Simulation summary

formula & system & functional & remark & energy change on ligand uptake [eV] \\
\hline
β-ZrF$_{4}$(100) carrying one extra ZrF$_{4}$ formula unit & reaction Zr* + F* + CF3COOH(g) → Zr(CF3COO)* + HF(g) at the added Zr atom (originally bonded to 6 F), A = 1.54 nm² per surface cell & ωB97M-V//r2SCAN+rVV10 & not checked against measurements & -0.45 \\
α-AlF$_{3}$(01$\bar{1}$2) at the hexacoordinated surface site & reaction Al* + CO(g) → Al(CO)* at a top Al atom (originally bonded to 6 F), A = 1.92 nm² per surface cell & RPBE//r2SCAN+rVV10 & not checked against measurements; a state may be metastable & 0.12 \\
fluorinated monoclinic ZrO2(-111), with 18.0 F per nm² & reaction Zr* + F* + Hhfac(g) → Zr(hfac)* + HF(g) at a top Zr atom (originally bonded to 6 F; already out on the surface, 6.4 Å from its lattice site), in a rebuilt form of the surface, 1.33 nm² cell & ωB97M-V//r2SCAN+rVV10 & not checked against measurements; the surface has many rebuilt forms, and lower ones may exist; the surface is metastable, as it has a lower form & -0.68 \\
AgCl (100) & reaction Ag* + THF(g) → Ag(THF)* at a top Ag atom (originally bonded to 4 Cl), A = 1.81 nm² per surface cell & ωB97M-V//r2SCAN+rVV10 & not checked against measurements; the whole slab distorted, so it may not be the real surface & -0.72 \\